compound	system	functional	remark	electric field in the film perpendicular to the interfaces (positive in the polarisation direction) [MV/cm]
w-ZnO(0001) parallel-plate capacitor (NiAl(110) plates, shorted, V = 0)	8 cation planes thick, CsCl-type NiAl strained to fit the film, abrupt single-domain model	RPBE on r2SCAN+rVV10 geometries	not checked against measurements; carriers spilled into the film in r2SCAN+rVV10, so barriers and fields reflect a pinned band edge, not the interface	5.4
shorted metal-ferroelectric-metal structure of Pca2_1 Hf0.5Zr0.5O2(001) with Mo(110) as top and bottom electrodes	8 cation planes thick, ordered alloy, bcc Mo strained to fit the film, abrupt single-domain model, polarization counted from cubic fluorite, with Ru in place of the metal of the electrode's first plane at its top interface, polarized toward the top interface	PBEsol on r2SCAN+rVV10 geometries	not checked against measurements; an electrode reconstructed	4.8
shorted metal-ferroelectric-metal structure of Pca2_1 HfO2(001) with Mo(110) as top and bottom electrodes	8 cation planes thick, bcc Mo strained to fit the film, abrupt single-domain model, polarization counted from cubic fluorite	RPBE on r2SCAN+rVV10 geometries	not checked against measurements	2.4
wurtzite-phase Al0.67Sc0.33N(0001) layer between two platinum (111) contacts held at the same potential	8 cation planes thick, ordered alloy with zigzag chains of the rarer cation, fcc Pt strained to fit the film, abrupt single-domain model, with Sc in place of all the outermost cations at its top interface, polarized away from the top interface	TASK on r2SCAN+rVV10 geometries	not checked against measurements	-0.8
a shorted capacitor of polar (Pca21) Hf0.5Zr0.5O2 (001) between W(110) electrodes	8 cation planes thick, ordered alloy, bcc W strained to fit the film, abrupt single-domain model, polarization counted from cubic fluorite, with Ta in place of the metal of the electrode's first plane at its top interface, polarized away from the top interface	PBEsol on r2SCAN+rVV10 geometries	not checked against measurements	3.4
a shorted capacitor of polar (Pca21) Hf0.5Zr0.5O2 (001) between RuAl(110) electrodes	8 cation planes thick, ordered alloy, CsCl-type RuAl strained to fit the film, abrupt single-domain model, polarization counted from cubic fluorite, with 1/2 O removed and 1/2 F added for each outermost cation at its top interface, polarized away from the top interface	TASK on r2SCAN+rVV10 geometries	not checked against measurements	1.2
short-circuited Ir/o-Hf0.5Zr0.5O2/Ir heterostructure (polar Pca2_1 phase, all layers (111)-oriented)	6 cation planes thick, ordered alloy, fcc Ir strained to fit the film, abrupt single-domain model, polarization counted from cubic fluorite, with 1/2 F added for each outermost cation at its top interface, polarized away from the top interface	LDA on r2SCAN+rVV10 geometries	not checked against measurements	-0.2
hexagonal wurtzite Zn0.67Mg0.33O(0001) slab between the C-terminated (111) surfaces of two TaC electrodes shorted together	8 cation planes thick, ordered alloy with zigzag chains of the rarer cation, rock-salt TaC strained to fit the film, abrupt single-domain model	RPBE on r2SCAN+rVV10 geometries	not checked against measurements; a band edge is near the Fermi level in r2SCAN+rVV10, so carriers may spill into the film	9.9